At the MACE-MPA-0+D3(BJ) (machine-learned potential) level, Cd3ZnO4 [P-43m] shows a volume of 15.3 Å³ per atom.